Simulation summary

α-cristobalite SiO2(101) with 4.9 F per nm², etch step (*O)3SiF + HF(g) → (*O)2SiF2 + *OH (HF breaking the Si-O back bond), 1.63 nm² cell by transition-state theory on RPBE//r²SCAN+rVV10 (remark: r2SCAN+rVV10 missed its lab check on barriers) -> log10 of the reaction rate per free site in s⁻¹ from the gas phase at 1 Torr and 25 °C -18.9, log10 of the reaction rate per free site in s⁻¹ from the gas phase at 1 Torr and 250 °C -9.7, log10 of the reaction rate per free site in s⁻¹ from the gas phase at 1 Torr and 600 °C -4.8
the gas-phase ion-pair formation e⁻ + RhMe(CO) → RhMe⁻ + CO⁺ + e⁻ by r²SCAN-D4//ωB97X-D3(BJ) (remark: not checked against measurements) -> Eth (thermochemical, 0 K) 15.36 eV
CH3CH2CH2CH3(ads) → CH3CH2CH2CH2(ads) + H(ads) on the Ir(111) surface by rev-vdW-DF2 (remark: not checked against measurements) -> reaction energy with each species adsorbed separately -0.13 eV
gas-phase DEA reaction AlH3(PH3) + e⁻ → AlH2(PH3)⁻ + H by ωB97M-V//ωB97X-D3(BJ) (remark: not checked against measurements) -> Eth (thermochemical, 0 K) 2.77 eV
isolated system of one neutral magnesium atom and one neutral iridium atom, lowest electronic state found, classical scattering by the repulsive part of the potential, Ir striking Mg at rest, by laboratory energy by scalar-relativistic r²SCAN (remark: not checked against measurements) -> stopping cross section due to elastic nuclear collisions at 891 eV 665 eV Å², stopping cross section due to elastic nuclear collisions at 2673 eV 1230 eV Å², stopping cross section due to elastic nuclear collisions at 8909 eV 2120 eV Å², stopping cross section due to elastic nuclear collisions at 26726 eV 3200 eV Å²
gas-phase dissociative ionization e⁻ + AlH(NEtMe2) → AlH⁺ + NEtMe2 + 2 e⁻ by PBE0-D3(BJ)//ωB97X-D3(BJ) (remark: not checked against measurements) -> Eth (thermochemical, 0 K) 8.91 eV
GaN, N_Ga, charge +3, spin 1/2, about Cs symmetry, nucleus: N with 4 Ga at 1.93 to 1.96 Å, 2.98 Å from the atom with the most spin, mean of 2 alike by r²SCAN on HSE06 geometries (remark: in a test radical the isotropic part was over 25% off the all-electron value) -> ¹⁴N isotropic hyperfine coupling constant 5.05 MHz, ¹⁴N dipolar HFCC A_dip (A∥ = A_iso + 2A_dip) 2.75 MHz
aqueous acid–base equilibrium [MoO2(H2PO4)2(H2O)2] ⇌ H⁺ + [MoO2(H2PO4)2(OH)(H2O)]⁻, ligand, in any protonation state: phosphate by ωB97M-V/SMD//B3LYP-D4 with 12 explicit outer waters (remark: this method missed its lab check; the method's mean absolute error on like measurements is 1.6 log units) -> acid dissociation constant (pKa) at 25 °C -0.2, standard Gibbs free energy change for the reaction at 25 °C -1.1 kJ/mol
pyridine adsorbed on bare InP(110), coverage 0.68 per nm², intact by RPBE-D3//r²SCAN+rVV10 (remark: the same calculation in r2SCAN+rVV10 missed its lab check) -> adsorption energy E_ads (negative = exothermic) -1.01 eV
amorphous InGaZnO4, O atom (bonded to 2 In and 1 Ga; to 1 In, 1 Ga and 1 Zn without the defect; 2.58 Å from the defect) at interstitial H (charge -1; as H on metal; nearest metals In at 1.9 Å, Ga at 2.0 Å, Zn at 2.6 Å, Ga at 3.1 Å and Zn at 3.4 Å) by LAK on r²SCAN geometries (remark: such values missed their lab check; a learned potential made the glass; usually not the lowest form at this charge) -> oxygen-17 quadrupolar coupling C_Q 4.68 MHz
BHCl2 adsorbed on the Ni(111) surface by r²SCAN+rVV10//rev-vdW-DF2 (remark: the same calculation in rev-vdW-DF2 missed its lab check) -> E_ads (negative if bound) -1.91 eV, reaction energy to form it from the gases HCl, BH3 and H2 -3.69 eV
reaction [SbF(OH)2(H2O)] + HF ⇌ [SbF2(OH)(H2O)2] in aqueous solution by PBE0-D3(BJ)/SMD//B3LYP-D4 with no outer waters (remark: not checked against measurements, and ωB97M-V/SMD's mean absolute error on binding constants is 8.1 log units) -> common logarithm of the reaction equilibrium constant at 25 °C 3.9
α-As2Se3, Cu_i by HSE -> dNN(Cu–Se) at q = +1 2.40 Å, dNN(Cu–As) at q = -1 2.35 Å
bare Pt(111), reaction [C5H14NSi]* + Hf(NMe2)4 → NMe2* + [C5H14NSi]Hf(NMe2)3* (Hf(NMe2)4 = tetrakis(dimethylamido)hafnium) at a full inhibitor layer of (dimethylamino)trimethylsilane (bound by SiMe3(NMe2) → SiC5H14N* + ½ H2; 1.8 per nm²), 1.67 nm² cell, gas at 10 Pa by transition-state theory on r²SCAN+rVV10 (remark: not checked against measurements; the product can fall back, so it assumes a further step that takes 1 s; with estimated vibrations) -> lg(r_net / s⁻¹) per site, competing pathways excluded, T = 150 °C -22.1, lg(r_net / s⁻¹) per site, competing pathways excluded, T = 250 °C -21.4, lg(r_net / s⁻¹) per site, competing pathways excluded, T = 350 °C -20.8
Zr in place of one Al atom 4.4 Å below the Al/Ir-terminated IrAl(110) surface by RPBE on rescaled rev-vdW-DF2 geometries (remark: the same calculation in rev-vdW-DF2 missed its lab check on pure metals) -> E_sub (Zr replacing Al, solid Zr and Al as references) 0.66 eV
CH2NH2* dissociation into CHNH2* and H* on the Si-terminated C49-TiSi2(021) surface (a < c < b) by RPBE//rev-vdW-DF2 -> activation barrier relative to the adsorbed reactant 1.47 eV
the gas-phase reaction SiF3(OtBu) → SiF2(OtBu) + F by a collision-limit estimate on ωB97M-V//PBE0-D3(BJ) (remark: not checked against measurements) -> maximum possible log10 k∞ at 200 °C, k∞ in s⁻¹ -58.0, maximum possible log10 k∞ at 300 °C, k∞ in s⁻¹ -44.8, maximum possible log10 k∞ at 400 °C, k∞ in s⁻¹ -35.5
reaction MoHCp(CO)* → MoCp(CO)* + H* on Mo(110) by RPBE//rev-vdW-DF2 (remark: the top lies below the separated reactants or products) -> activation barrier relative to the adsorbed reactant 0.39 eV
hydroxylated alpha-Al2O3 (0001) carrying 15.3 × 10¹⁴ bridging OH/cm², band of the O-H stretch of OH bonded to two Al (the lower in wavenumber of 2 such; one mode per cell) at the reacting site before the step O-H* + O-HfCl3* → (O)2HfCl2* + HCl (earlier: HfCl4 binds at O-H and loses Cl as HCl), 1.4 nm² cell by rev-vdW-DF2 -> average bond length for the stretching mode 0.973 Å
an adlayer of CH3O on Co/Si-terminated CoSi(100), 1.17 nm² cell by rev-vdW-DF2 -> work function for an areal density of 6.0 adsorbates per nm² 3.62 eV, average QTAIM (Bader) charge per adsorbate at 6.0 nm⁻² -0.78 e
gas-phase reaction Al(N(CH3)2)Cl2 → AlHCl2 + CH3NCH2 by ωB97M-V//PBE0-D3(BJ) (remark: this method missed its lab check on main-group barriers; the saddle lies below the separated products) -> enthalpy of activation at 298 K for a single step 164.9 kJ/mol
a free-standing (001) film of 6 cation layers cut from antipolar orthorhombic (Pbca) HfO2, indexed on a 10.0 × 5.2 × 5.0 Å cell, with 2 HF taken up on each face per 52 Å² cell by one-shot HSE06 on r²SCAN+rVV10 orbitals and geometries (remark: not checked against measurements) -> γ_surf (mean of both faces, relative to the crystal and free HF at 0 K) 0.28 J/m^2, energy above the monoclinic bulk (space group P21/c), with HF referenced to the free molecule at 0 K 134.2 meV per cation, energy of the parent bulk crystal relative to the bulk monoclinic (P21/c) phase 56.9 meV per cation, binding energy per adsorbed HF relative to the pristine film (negative for favorable binding) -2.384 eV
Ca2MgPd2 (Immm), r2SCAN structure, axes a < b < c by GGA-PBEsol -> ρ₀λ product along a (constant mean free path approximation) 12.9 ×10⁻¹⁶ Ω m², ρ₀λ product along b (constant mean free path approximation) 13.9 ×10⁻¹⁶ Ω m², product of bulk resistivity and electron mean free path for current along c, with constant mean free path 17.6 ×10⁻¹⁶ Ω m², ratio λ/⟨σ⟩ of mean free path to direction-averaged conductivity (constant λ) 14.5 ×10⁻¹⁶ Ω m²
CH3C(CH2)NCH* → CH2C(CH2)NCH* + H* on the Si-terminated CoSi2(111) surface by harmonic transition-state theory on optB88-vdW//rev-vdW-DF2 (remark: the same calculation in rev-vdW-DF2 missed its lab check on barriers) -> decadic logarithm of the forward rate coefficient in s⁻¹ at 200 °C 2.1, decadic logarithm of the forward rate coefficient in s⁻¹ at 300 °C 3.8, decadic logarithm of the forward rate coefficient in s⁻¹ at 400 °C 5.0, log10 kb (s⁻¹ per site, unit coverages) at 300 °C 5.6
Cl-terminated Si(001)-2×1 (except at the reaction site), reaction H2O(g) → OH* + H* (dissociative adsorption) at the two atoms of one dimer (bare Si and bare Si), 2.36 nm² cell by transition-state theory on HSE06-D3(BJ)//r²SCAN+rVV10 with a ωB97M-V cluster correction (remark: r2SCAN+rVV10 missed its lab check on barriers) -> log_10 k(400 °C) for barrier crossing by the adsorbed reactant (k in s⁻¹) 9.3, log_10 k(600 °C) for barrier crossing by the adsorbed reactant (k in s⁻¹) 10.1, log_10 k(800 °C) for barrier crossing by the adsorbed reactant (k in s⁻¹) 10.7, log_10 k(1000 °C) for barrier crossing by the adsorbed reactant (k in s⁻¹) 11.0
am-Ga2O3, Ga atom (bonded to 4 O; 2.54 Å from the defect) at interstitial H (charge -1; as H on metal; nearest metals Ga at 1.6 Å, Ga at 2.5 Å, Ga at 2.6 Å, Ga at 2.8 Å and Ga at 3.7 Å) by r²SCAN (remark: not checked against measurements; a learned potential made the glass; usually not the lowest form at this charge; includes a lasting rearrangement of the glass; without the cell's charged background, about 0.2 eV higher per unit of positive charge; with the core hole its sign may differ) -> initial-state contribution to the Ga 1s binding energy shift from the average over Ga atoms in the defect-free film 0.32 eV, change in the atom's initial-state Ga 1s binding energy on introducing the defect 0.05 eV
β-Si3N4(0001) with 6.0 NH2 and 6.0 NH per nm², band of the rock of NH2 bonded to Si (7 modes per cell) at the reacting site before the step N-H* + MoF6 → N-MoF5* + HF, 1.5 nm² cell by r²SCAN+rVV10 (remark: not checked against measurements) -> IIR per cell (E ⊥ surface) 33 km/mol
threefold-coordinated In atom (two P neighbors, one O neighbor, one dangling bond) near the Al2O3/In-terminated InP(001) interface, 0.3 Å into the InP from interface 2, the lower cation-terminated (001) face of InP against Al2O3 by r²SCAN (remark: one site in one model; shallow levels aren't counted; the defect moves or rebonds away from this site) -> charge state with the lowest formation energy at every Fermi level in the InP gap 1 e
(La, Al) co-substituted perovskite SrTiO3 (1 La on Sr sites and 1 Al on Ti sites per 4 formula units), lowest arrangement found, (001) film clamped to the lattice of LaNiO3, space group P2, pseudocubic axes a ≤ b, single domain at 0 K and fixed strain by DFT-LDA (remark: the same calculation in r2SCAN+rVV10 missed its lab check; for one orientation of the dopants; omits the quantum motion that keeps real SrTiO3 non-polar) -> mean zero-frequency dielectric permittivity ε(0) 65.1, static relative permittivity along the film normal 65.0, static k-value in the a direction 53.0, static dielectric constant along b 77.2, static k value in the c direction 65.0
amorphous multicomponent oxide with In, Ga and Zn cations in a mole ratio of 4:1:1, O atom (bonded to 2 In and 1 Ga; 2.68 Å from the defect) at an O vacancy (charge +2; the missing O was bonded to 2 In and 2 Ga; nearest metals Ga at 2.2 Å, In at 2.3 Å, In at 2.5 Å, Ga at 2.8 Å and Zn at 3.3 Å) by r²SCAN (remark: such values missed their lab check; a learned potential made the glass; includes a lasting rearrangement of the glass) -> oxygen-17 quadrupolar coupling C_Q 3.26 MHz, quadrupolar asymmetry 0.49
reaction Ru(C2H5)Cp(CO)2(g) + 2/5 chd(g) → Ru(s) + 14/15 C6H6(g) + 19/10 C2H4(g) + 2 CO(g), chd: 1,3-cyclohexadiene by rev-vdW-DF2 (remark: this method missed its lab check, putting depositions too far uphill) -> electronic energy change of the reaction, ΔE 2.10 eV, Gibbs free energy of reaction at 200 °C and 1 bar partial pressure of each gas -0.55 eV, Gibbs free energy of reaction at 300 °C and 1 bar partial pressure of each gas -1.05 eV, Gibbs free energy of reaction at 400 °C and 1 bar partial pressure of each gas -1.55 eV
the aqueous cleavage of the Si-Si bond of SiH3-SiH3 (a cluster model of silicon) by water, 3 further explicit waters, in pure water, direct path with no adduct by ωB97M-V/SMD//B3LYP-D4 (remark: this method missed its lab check) -> activation free energy at 25 °C (largest rise from the reactants or any earlier minimum) 132.0 kJ/mol, common logarithm of the transition-state theory (TST) rate per bond per second in pure water at 25 °C -10.3